Computed values

HSE06 gives tetragonal intermetallic Mg₂Ta₂Sc in #139 a density of states within about 0.2 eV of the Fermi energy of 0.395 states/eV per atom.

LDA predicts that 1T-platinum(IV) sulfide in #164 (+3% isotropic strain within the (101̄0) plane) (remark: doubtful: the gap is so narrow that the bands may be crossed or inverted) has a theoretical energy band gap of 0.04 eV. Experiment gives unstrained PtS2 (P-3m1) a band gap of 0.95 eV.

LDA gives CoNi3 in P-6m2 (+0.5% biaxial strain in the (0001) plane) a total magnetic moment per atom of 0.86 Bohr magnetons per atom. Measurements on unstrained CoNi3 (Fm-3m) find a saturation moment per atom of 0.9 μB (extrapolated to 0 K and infinite field, magnetic induction).

PET-MAD-S 1.6 (machine-learned potential) predicts that rhombohedral tantalum chromium tungsten carbide TaCrW₂C₃ in #160 (under 12 GPa) has a V/N of 10.5 Å³/atom.